First-principles data

[Hf(C7H5O2)(OH)3(H2O)2] species in an aqueous medium, distorted pentagonal bipyramidal, singlet, ligand bound by 2 carboxyl O; ligand, in any protonation state: benzoate by B3LYP-D4/C-PCM with no outer waters -> d(Hf–O_carboxyl) 2.326 angstrom, shortest hafnium–hydroxide bond length 2.012 angstrom, length of the longest hafnium–hydroxide bond 2.050 angstrom, shortest Hf–O_w bond distance 2.312 angstrom, longest Hf–OH2 bond length 2.355 angstrom